* BaCu5GaP2 (P4/mmm): r2SCAN meta-GGA interband ε2 (0.5 eV) 11, interband ε2 (0.75 eV) 13, interband ε2 (1 eV) 16, interband ε2 (1.25 eV) 20, interband ε2 (1.5 eV) 11, interband ε2 (2 eV) 12
* BaIrAuBi2 (P21/m, no. 11): r2SCAN+rVV10 interband ε2 (0.5 eV) 47, interband ε2 (0.75 eV) 26, interband ε2 (1 eV) 20, interband ε2 (1.25 eV) 18, interband ε2 (1.5 eV) 19, interband ε2 (2 eV) 14
* AgCuSb2Se4 (C2, no. 5): r2SCAN+rVV10 interband ε2 (0.5 eV) 0.92, interband ε2 (0.75 eV) 2.3, interband ε2 (1 eV) 4.6, interband ε2 (1.25 eV) 5.6, interband ε2 (1.5 eV) 11, interband ε2 (2 eV) 17
* Ti2Ni5Cu (I4/mmm, no. 139): r2SCAN meta-GGA interband ε2 (3 eV) 23, interband ε2 (5 eV) 7.7
* Nb12IrIn3 (Pmmm): r2SCAN meta-GGA interband ε2 (3 eV) 18, interband ε2 (5 eV) 10
* PtZr6N4 (Cmcm): r2SCAN meta-GGA interband ε2 (0.5 eV) 86, interband ε2 (0.75 eV) 56, interband ε2 (1 eV) 36, interband ε2 (1.25 eV) 30, interband ε2 (1.5 eV) 22, interband ε2 (2 eV) 17
* La2RuRh3 (P63/mmc): r2SCAN meta-GGA interband ε2 (0.5 eV) 50, interband ε2 (0.75 eV) 63, interband ε2 (1 eV) 62, interband ε2 (1.25 eV) 48, interband ε2 (1.5 eV) 41, interband ε2 (2 eV) 30
* Pd4Cu2Zn3 (P-3m1): r2SCAN meta-GGA interband ε2 (0.5 eV) 56, interband ε2 (0.75 eV) 27, interband ε2 (1 eV) 25, interband ε2 (1.25 eV) 29, interband ε2 (1.5 eV) 24, interband ε2 (2 eV) 14
* CaMg3Pd2 (P6/mmm, no. 191): r2SCAN meta-GGA interband ε2 (3 eV) 4.9, interband ε2 (5 eV) 3.5
* Y2Au3Zn6 (P-62m, no. 189): r2SCAN meta-GGA interband ε2 (0.5 eV) 111, interband ε2 (0.75 eV) 71, interband ε2 (1 eV) 52, interband ε2 (1.25 eV) 37, interband ε2 (1.5 eV) 31, interband ε2 (2 eV) 16
* Y4GaTe3 (Cmmm, no. 65): r2SCAN+rVV10 interband ε2 (3 eV) 5.7, interband ε2 (5 eV) 9.2
* ZrTi2Te (Cmcm, no. 63): r2SCAN meta-GGA interband ε2 (0.5 eV) 74, interband ε2 (0.75 eV) 59, interband ε2 (1 eV) 36, interband ε2 (1.25 eV) 31, interband ε2 (1.5 eV) 25, interband ε2 (2 eV) 20
* C6HN2OS4 (Fdd2, no. 43): r2SCAN+rVV10 interband ε2 (3 eV) 3.9, interband ε2 (5 eV) 1.6
* Ba4PtAu2 (C2/m): r2SCAN meta-GGA interband ε2 (3 eV) 3.9, interband ε2 (5 eV) 4.1
* SrMgCuGa2 (Imm2, no. 44): r2SCAN meta-GGA interband ε2 (0.5 eV) 44, interband ε2 (0.75 eV) 26, interband ε2 (1 eV) 18, interband ε2 (1.25 eV) 18, interband ε2 (1.5 eV) 21, interband ε2 (2 eV) 17
* CaAu7 (Fm-3m, no. 225): r2SCAN meta-GGA interband ε2 (3 eV) 4.6, interband ε2 (5 eV) 5.8